Crystal  Space group  Case  Theory  Remark  Result
AlGa2P2Sb  Cm  +2% biaxial strain in the (100) plane, other dimensions held  GGA-PBEsol  -  lowest q = 0 optical phonon frequency ν_opt (minus sign if imaginary) 73.04 cm⁻¹
SiGe  P3m1  -  r²SCAN  -  lowest q = 0 optical phonon frequency ν_opt (minus sign if imaginary) 61.81 cm⁻¹
InAl4P3As2  I-4m2  -  GFN1-xTB (tight binding)  -  lowest q = 0 optical phonon frequency ν_opt (minus sign if imaginary) 17.32 cm⁻¹
Cs2MoF5  P4/mmm  +0.75% biaxial strain in the (001) plane  r²SCAN  not the ground state  lowest q = 0 optical phonon frequency ν_opt (minus sign if imaginary) 44.30 cm⁻¹
LuTaAs2  P6_3/mmc  -  HISS  -  lowest q = 0 optical phonon frequency ν_opt (minus sign if imaginary) 66.42 cm⁻¹
LuWF6  Fm-3m  -  GGA-PBEsol  -  lowest q = 0 optical phonon frequency ν_opt (minus sign if imaginary) 56.04 cm⁻¹
TiZr2S2Se4  C2/m  biaxial ε∥ = +0.75%, (010) plane  GFN1-xTB (tight binding)  doubtful: it relaxed to a cell whose proportions differ from the given one's by over 8%  lowest q = 0 optical phonon frequency ν_opt (minus sign if imaginary) 44.85 cm⁻¹
Al4PAs3  Pmm2  -1.5% uniaxial strain along [001]  GGA-PBEsol  -  lowest q = 0 optical phonon frequency ν_opt (minus sign if imaginary) 85.32 cm⁻¹; orientation-averaged phonon thermal conductivity at room temperature 42.92 W/mK; isotropic average of the lattice thermal conductivity tensor at room temperature in the absence of isotopic disorder 42.92 W/mK
LuC8  P6/mmm  -  MACE-MPA-0 (machine-learned potential)  -  lowest q = 0 optical phonon frequency ν_opt (minus sign if imaginary) 94.12 cm⁻¹
Be3Zn2O5  R3m  -  GGA-PBEsol  -  lowest q = 0 optical phonon frequency ν_opt (minus sign if imaginary) 61.65 cm⁻¹; mean electronic dielectric constant ε∞ 3.873; n∞ (orientational average) 1.968; birefringence Δn (ne − no) 0.006
SrPt2Cd3  P6/mmm  -  GGA-PBEsol  -  lowest q = 0 optical phonon frequency ν_opt (minus sign if imaginary) 54.66 cm⁻¹
NaLiZnSe2  P3m1  -  DFT-LDA  -  lowest q = 0 optical phonon frequency ν_opt (minus sign if imaginary) 77.67 cm⁻¹
Lu2In3Ga3N8  P3m1  -  r²SCAN  -  lowest q = 0 optical phonon frequency ν_opt (minus sign if imaginary) 33.10 cm⁻¹
ZnHg4SSe4  Imm2  same cell size and shape as ZnCd4SSe4  GGA-PBEsol  -  lowest q = 0 optical phonon frequency ν_opt (minus sign if imaginary) 10.20 cm⁻¹
TaNiCu2  P4mm  -  r²SCAN  -  lowest q = 0 optical phonon frequency ν_opt (minus sign if imaginary) 127.2 cm⁻¹
NaLi2AuI4  I-42m  same cell size and shape as NaLi2AgI4  GGA-PBEsol  -  lowest q = 0 optical phonon frequency ν_opt (minus sign if imaginary) 18.84 cm⁻¹; mean electronic dielectric constant ε∞ 3.851; n∞ (orientational average) 1.962; birefringence Δn (ne − no) 0.054
InAlCl6  C2  (001) in-plane biaxial strain of +1%, no out-of-plane cell relaxation  HSE06+D3  -  lowest q = 0 optical phonon frequency ν_opt (minus sign if imaginary) 83.85 cm⁻¹
TiPtZn  Cmcm  -  HSE03  -  lowest q = 0 optical phonon frequency ν_opt (minus sign if imaginary) 65.18 cm⁻¹
PbYAgS2Se  Cmcm  on the lattice of BaYAgS2Se  CAM-B3LYP  -  lowest q = 0 optical phonon frequency ν_opt (minus sign if imaginary) -65.44 cm⁻¹
ZrPd2Au  I4/mmm  -  GGA-PBEsol  -  lowest q = 0 optical phonon frequency ν_opt (minus sign if imaginary) 124.5 cm⁻¹
chalcopyrite magnesium germanium diphosphide  -  under uniaxial strain of +1.6% in the [001] direction  r²SCAN+D3(BJ)  -  lowest q = 0 optical phonon frequency ν_opt (minus sign if imaginary) 112.1 cm⁻¹; mean electronic dielectric constant ε∞ 8.363; n∞ (orientational average) 2.892
Mo2NiGa  F-43m  same cell size and shape as Fe2NiGa  r²SCAN  -  lowest q = 0 optical phonon frequency ν_opt (minus sign if imaginary) 242.5 cm⁻¹
RhPdZnAl  P4mm  +1.5% uniaxial strain along [110]  GGA-PBEsol  -  lowest q = 0 optical phonon frequency ν_opt (minus sign if imaginary) 119.8 cm⁻¹
BeGaAlSe4  I-4  biaxial ε∥ = +0.8%, (001) plane  PET-OMAD-S (machine-learned potential)  -  lowest q = 0 optical phonon frequency ν_opt (minus sign if imaginary) 89.10 cm⁻¹